DFT results

Within PBEsol + transition-state theory with r²SCAN vibrations, a lattice vacancy (VW) in W (wolfram) (#229) (remark: the same calculation in r2SCAN missed its lab check on diffusion in compounds, but not in pure metals) is found to have a log10(D$_{defect}$ / cm² s⁻¹) at 300 °C of -16.7.
Within RPBE on rescaled rev-vdW-DF2 geometries, one S atom filling a monovacancy 2.2 Å beneath the Rh(111) surface (remark: the same calculation in rev-vdW-DF2 missed its lab check on pure metals) is found to have an E$_{sub}$ (S from H$_2$S(g) − H$_2$(g), Rh to Rh(s)) of 1.20 eV and an E$_{seg}$ (vs. equivalent site 4.3 Å deep, negative when this site is preferred) of -0.34 eV.
Within r²SCAN+rVV10, vacancy-compensated La-doped Pca2₁ ZrO$_2$, La on 6.25% of cation sites and vacancies on 1.56% of O sites ((111) film, 0% biaxial strain, Zr$_{30}$La$_2$O$_{63}$ SQS cell, single domain, axis 1 = long axis, axis 3 ∥ P (fluorite reference)) (remark: not checked against measurements) is found to have an effective piezoelectric coefficient d$_{33}$,f of a clamped film along the film normal of -3.62 pm/V.
A C atom (in CH3O3S; bonded to 3 H and S) of the adsorbed product of the step OH* + MeSO3H → O3SMe* + H2O on (-111)-oriented monoclinic ZrO$_2$ after surface hydroxylation (4.5 × 10¹⁴ OH/cm² in bridging sites) (0.75 nm⁻² coverage) was studied in PBEsol ΔSCF on r²SCAN+rVV10 geometries (remark: its lab check passed, but had no case like this; the product may have lower forms), where its C 1s binding energy (referenced to the vacuum level of the adsorbate-free surface, calibrated to one measured line) equals 291.03 eV.
Within HSE06-D3(BJ)//r²SCAN+rVV10, the reaction O-H* + MoO2Cl2 → O-MoO2Cl* + HCl on amorphous Ta2O5 with 4.7 OH per nm² (1.27 nm² cell) (remark: r2SCAN+rVV10 missed its lab check on barriers; a higher saddle may lie on the way; a lower path may exist; a proton moves first, over the path's highest saddle; one patch of a glass that a learned potential made; other bonds change too; the slab has a lower form) is found to have a transition-state energy (relative to the separated reactants, after a proton's move) of -1.38 eV.
Within rev-vdW-DF2, In substituting for one Ru atom at a depth of 0.2 Å in Ru/Si-terminated RuSi(110) (CsCl structure) (In displaced from the lattice site after relaxation) (remark: this method missed its lab check on pure metals) is found to have a substitutional impurity formation energy (μ_In set by gaseous InH$_3$ minus 3/2 H$_2$, μ_Ru by bulk solid Ru) of -1.09 eV and an E$_{seg}$ (vs. equivalent site 4.2 Å deep, negative when this site is preferred) of -3.31 eV.
Within HSE06, O at an interstitial site in low-density amorphous InGaZnO$_4$, ρ = 5.53 g cm⁻³ (at a site where it rests at charge 0 as a peroxide ion, with O bonded to Zn at 2.05 Å, Zn at 2.05 Å, Zn at 2.35 Å, and O bonded to Zn at 2.14 Å, In at 2.20 Å, In at 2.26 Å) (remark: a learned potential made the glass; not checked against measurements, and a related check on crystals missed; a single hole may be bound too weakly; one site in one model) is found to have a defect correlation energy U_eff of -0.41 eV.
Within PBEsol, rutile TiO2 with 2 Al for Ti and 1 O vacancy in 16 formula units (lowest arrangement found, (001) film at -2% biaxial strain, space group Cm, the ideal rutile cell's axes a ≤ b, single domain at 0 K and fixed strain) (remark: the same calculation in r2SCAN+rVV10 missed its lab check; the rutile cell can't hold a distortion that may lower it; a very soft mode makes the permittivity uncertain normal to the film; functionals disagree over twofold along one direction; functionals disagree on whether it's polar; the cell is polar, so this may be a frozen ferroelectric's response; undoped rutile TiO2 comes out much too soft) is found to have a lowest principal value of the static dielectric constant κ of 67.1, a second-largest principal static dielectric constant of 104 and a max. principal static k-value of 2010.
the aqueous equilibrium [Ti(OH)4(H2O)2] + CH2O2 ⇌ [TiO(CHO2)(OH)(H2O)3] + H2O (ligand, in any protonation state: formate) was studied in ωB97M-V/SMD//B3LYP-D4 with 12 explicit outer waters (remark: not checked against measurements, and ωB97M-V/SMD's mean absolute error on binding constants is 1.8 log units), where its decimal logarithm of the equilibrium constant K at 25 °C equals 6.9 and its Δ$_r$G⦵(25 °C) equals -39.4 kJ mol⁻¹.
Within r²SCAN on r²SCAN+rVV10 geometries, an S atom (in CH3O3S; bonded to 3 O and C) of the adsorbed product of the step OH* + MeSO3H → O3SMe* + H2O on α-cristobalite SiO$_2$(101) slab with single (Q3) silanols at a coverage of 4.9 nm⁻² (0.61 nm⁻² coverage) (remark: the product may have lower forms) is found to have an initial-state Bader charge of S (no core hole) of 3.16 e, a Bader atomic charge q(S) in the core-hole final state, hole charge counted of 2.37 e and a core-hole-induced increase in the adsorbate's Bader electron count (overestimates CT) of 0.11.
Within PBEsol + Boltzmann transport with a constant mean free path, L12 Ir$_3$Ti (#221) (r²SCAN geometry) (remark: not checked against measurements) is found to have a transverse ordinary magnetoresistance Δρ/ρ$_0$ (three-axis mean, B × mean free path = 100 T·nm) of 1.1 %, a transverse ordinary magnetoresistance Δρ/ρ$_0$ (three-axis mean, B × mean free path = 1000 T·nm) of 32 %, a longitudinal Lorentz-force magnetoresistance Δρ/ρ$_0$ (three-axis mean, B × mean free path = 100 T nm) of 0.45 % and a longitudinal Lorentz-force magnetoresistance Δρ/ρ$_0$ (three-axis mean, B × mean free path = 1000 T nm) of 7.0 %.
the Cl_Si defect 4.2 Å beneath the Si-terminated MnP-type RhSi(011) surface (lattice constants ordered b < a < c) was studied in BEEF-vdW on rescaled rev-vdW-DF2 geometries (remark: the same calculation in rev-vdW-DF2 missed its lab check on pure metals), where its formation energy of substitutional Cl on the Si site relative to HCl(g) − 1/2 H$_2$(g) and Si(s) equals 3.57 eV.
Within r²SCAN-D4//ωB97X-D3(BJ), PH(SiH$_3$)(g) dissociating to PH(g) and SiH$_3$(g) (remark: not checked against measurements) is found to have a BDE at 0 K of 2.74 eV.
Within r²SCAN+rVV10//rev-vdW-DF2, the elementary step Ta(NH$_2$)F$_4$(ad) → TaF$_4$(ad) + NH$_2$(ad) on ε-TaN(10-11) terminated by N atoms (remark: the same calculation in rev-vdW-DF2 missed its lab check; an earlier saddle may be higher) is found to have a barrier height from the adsorbed reactant to the transition state of 0.67 eV.
Si substituting for Al complexed with an O-site vacancy (SiAl–VO) in α-aluminum(III) oxide (#167) (charge -1, atom: Si with 2 O at 1.84 to 1.87 Å and 1 Al at 2.34 Å, part of the defect) was studied in HSE06 ΔSCF on r²SCAN geometries (remark: such values missed their lab check; the frozen core may make Si's shifts 10 to 20% too large), where its Si 2p XPS chemical shift vs. Si on the Al site (q = +1) equals -4.47 eV.
cubic Laves phase PbAu$_2$ (r²SCAN geometry) was studied in r²SCAN + Boltzmann transport with a constant mean free path (remark: this method missed its lab check; the bands' parts of the mean Hall coefficient nearly cancel, so unequal scattering could change even its sign), where its ordinary low-field Hall coefficient R$_H$ at 295 K (negative for electrons) equals -20.4 ×10⁻¹⁰ m³/C.